trigonal Hf2C(0001) surface (space group P-3m1, #164) / DFT-r2SCAN / surface energy 1.85 J/m2
tetragonal Al5BeIr8K2Ge2 (space group I4/mmm, #139) / DFT-r2SCAN / rigidity modulus 33 GPa / Young's modulus of elasticity 76 GPa
monoclinic Ca2Ge3 (space group P21/m, #11) / DFT-r2SCAN / bulk modulus 55 GPa
orthorhombic Co3MnWTiGe3(010) surface (space group Pmn21, #31) / DFT-r2SCAN / adsorption energy of the undissociated NH3 molecule with the r²SCAN meta-GGA -0.93 eV
orthorhombic Al3AsP2 (space group Cmc21, #36) / HSE06's gap, shifted by Allen-Heine-Cardona theory (r2SCAN) and a learned potential's expansion (of a structure that only it relaxed) / band gap at 300 K using r2SCAN phonons 2.41 eV
(SF6)(F2) (space group P-1) / G0W0 from r2SCAN, before the exciton / computed G0W0 band gap without excitonic effects 11.96 eV
Mn2Fe6AuN9 (space group R-3m) / DFT-r2SCAN / formation energy per atom -0.13 eV/atom
monoclinic Zr5Bi2O13 (space group P21/c, #14) / DFT-HSE06 / computed smallest direct band-gap energy Eg,dir 3.57 eV